{"formula": "BaGaAlSe4", "sg": "P4/nbm", "xc": "rev-vdW-DF2", "calculated smallest direct gap [eV]": 1.980}
{"formula": "CaCdOSe", "sg": "P63mc", "xc": "HSE06", "remark": "without LO-TO splitting", "highest zone-center phonon frequency [cm⁻¹]": 545}
{"formula": "TlMgScCl6", "sg": "P312", "xc": "PBEsol", "mean electron effective mass [electron masses]": 2.06}
{"formula": "Y2InS", "sg": "R-3m", "case": "on the lattice of Sc2InS", "xc": "SOGGA", "remark": "doubtful", "mean Fermi velocity [10⁵ m/s]": 4.208}